First-principles data

| formula | symmetry | system | method | result |
|---|---|---|---|---|
| Fe7Ni | I4/mmm | - | DFT (r2SCAN) | elastic constant C13 149.4 GPa; elastic constant C33 259.2 GPa; elastic constant C44 116.0 GPa; largest spin moment on one atom 2.902 μB; orbital moment of the most magnetic element 0.041 μB; Poisson's ratio (Hill average) 0.302 |
| Al2SiSe | R-3m | - | hybrid DFT (HSE06) | elastic constant C13 52.13 GPa; elastic constant C33 163.7 GPa; elastic constant C44 45.38 GPa; Poisson's ratio (Hill average) 0.309; longitudinal speed of sound in a polycrystal 6.045 km/s; transverse speed of sound in a polycrystal 3.177 km/s |
| Ac2HfN2Te2 | I4/mmm | - | DFT (PBEsol) | elastic constant C13 34.11 GPa; elastic constant C33 78.18 GPa; elastic constant C44 39.33 GPa; median energy of the optical transitions 4.029 eV; Poisson's ratio (Hill average) 0.221; longitudinal speed of sound in a polycrystal 3.988 km/s |
| CBrN | R3m | - | DFT (LDA) | elastic constant C13 1.97 GPa; elastic constant C33 131.4 GPa; elastic constant C44 3.25 GPa; Poisson's ratio (Hill average) 0.281 |
| Zn2Ga2S2Se3 | P-3m1 | - | rev-vdW-DF2 | elastic constant C13 15.26 GPa; elastic constant C33 59.03 GPa; elastic constant C44 14.43 GPa; Poisson's ratio (Hill average) 0.267 |
| MgPbSnSe3 | P3m1 | - | DFT (r2SCAN) | elastic constant C13 41.39 GPa; elastic constant C33 90.65 GPa; elastic constant C44 38.76 GPa; Poisson's ratio (Hill average) 0.279; longitudinal speed of sound in a polycrystal 3.901 km/s; transverse speed of sound in a polycrystal 2.160 km/s |
| Fe6IrSi | R-3m | in the unit cell of Fe6IrGa | DFT (PBEsol) | elastic constant C13 109.0 GPa; elastic constant C33 370.3 GPa; elastic constant C44 61.74 GPa; largest spin moment on one atom 2.519 μB; Poisson's ratio (Hill average) 0.333; longitudinal speed of sound in a polycrystal 5.387 km/s |
| VPt2Se5Te | P3m1 | - | r2SCAN+rVV10 | elastic constant C13 30.78 GPa; elastic constant C33 25.20 GPa; elastic constant C44 19.06 GPa; largest spin moment on one atom 1.675 μB; Poisson's ratio (Hill average) 0.307 |
| TiCr2Pt9 | P4/mmm | - | DFT (PBEsol) | elastic constant C13 202.8 GPa; elastic constant C33 374.5 GPa; elastic constant C44 135.9 GPa; largest spin moment on one atom 2.826 μB; Poisson's ratio (Hill average) 0.311; longitudinal speed of sound in a polycrystal 4.771 km/s |
| Rb2PbSe2O8 | R-3m | - | DFT (PBEsol) | elastic constant C13 23.71 GPa; elastic constant C33 69.64 GPa; elastic constant C44 18.24 GPa; Poisson's ratio (Hill average) 0.308; longitudinal speed of sound in a polycrystal 3.463 km/s; transverse speed of sound in a polycrystal 1.825 km/s |
| hexagonal NiSe | P63/mmc | - | SOGGA | elastic constant C13 105.4 GPa; elastic constant C33 211.6 GPa; elastic constant C44 27.34 GPa; Poisson's ratio (Hill average) 0.392; longitudinal speed of sound in a polycrystal 4.905 km/s; transverse speed of sound in a polycrystal 2.064 km/s |
| SrGaAlS4 | P4/nbm | - | DFT (PBEsol) | elastic constant C13 18.34 GPa; elastic constant C33 115.9 GPa; elastic constant C44 21.49 GPa; Poisson's ratio (Hill average) 0.245; longitudinal speed of sound in a polycrystal 4.666 km/s; transverse speed of sound in a polycrystal 2.713 km/s |